First-principles data

crystal; case; theory; remark; result
one Ne atom on free-standing graphene with a divacancy whose 4 rim atoms each carry one H; -; RPBE-D3(0) on r²SCAN+rVV10 geometries; r2SCAN+rVV10 missed its lab check on the few such cases measured; adsorption energy (in its physisorption well, negative if bound) -0.046 eV
single He atom on a pristine freestanding 1H-MoSe2 monolayer; -; rev-vdW-DF2 on r²SCAN+rVV10 geometries; r2SCAN+rVV10 missed its lab check on the few such cases measured; "adsorption energy (in its physisorption well, negative if bound) -0.012 eV; energy relative to the free gas (in its well within the opening) 4.47 eV"
single H2S molecule on free-standing monolayer hexagonal BN with a four-ring, pyrene-like nanopore of 16 missing atoms, rimmed by 10 atoms each with one H; the relaxed defect's two sides differ, and one is called the upper; HSE06-D3(BJ) on r²SCAN+rVV10 geometries; r2SCAN+rVV10 missed its lab check on the few such cases measured; adsorption energy (in its physisorption well on the upper side, negative if bound) -0.310 eV
adsorbed F atom on the W(100) surface; 1.2 F atoms/nm², most stable site; BEEF-vdW on rescaled rev-vdW-DF2 geometries; the same calculation in rev-vdW-DF2 missed its lab check on pure metals; adsorption energy (F taken from gaseous HF minus ½ H2, negative if exothermic) -1.80 eV
adsorbed Si atom on the Ru(10-11) surface; 1.5 Si atoms/nm², most stable site; r²SCAN+rVV10 on rescaled rev-vdW-DF2 geometries; the same calculation in rev-vdW-DF2 missed its lab check on pure metals; adsorption energy (Si taken from solid Si, negative if exothermic) -1.96 eV
one HF molecule on free-standing graphene with a four-atom hole (one C and its three neighbours); -; rev-vdW-DF2 on r²SCAN+rVV10 geometries; r2SCAN+rVV10 missed its lab check on the few such cases measured; adsorption energy (in its physisorption well, negative if bound) -0.177 eV
clean InP(110); reaction InCH3(g) → InCH3* (adsorption of a growth species), 1.47 nm² cell; ωB97M-V//r²SCAN+rVV10; not checked against measurements; adsorption energy (negative if bound) -1.73 eV
adsorbate-free InAs(001)-β2(2×4); reaction GaCH3(g) → GaCH3* (adsorption of a growth species), 2.96 nm² cell; rev-vdW-DF2//r²SCAN+rVV10; not checked against measurements; adsorption energy (negative if bound) -1.56 eV
adsorbed P atom on the Ti(0001) surface; 1.9 P atoms/nm², most stable site; rev-vdW-DF2; "this method missed its lab check on pure metals; magnetic, but relaxed without spin"; adsorption energy (P taken from gaseous PH3 minus 3/2 H2, negative if exothermic) -2.33 eV
S* on Al/Ru-terminated RuAl(110); 1.3 S atoms/nm², most stable site; RPBE on rescaled rev-vdW-DF2 geometries; the same calculation in rev-vdW-DF2 missed its lab check on pure metals; adsorption energy (S taken from gaseous H2S minus H2, negative if exothermic) -1.75 eV